First-principles data

Task: estimate the HSE06 result for In2Au3As5 (indium gold arsenide) in R3m (using the In2Au3Sb5 cell parameters).
Answer: calculated energy band gap 0.00 eV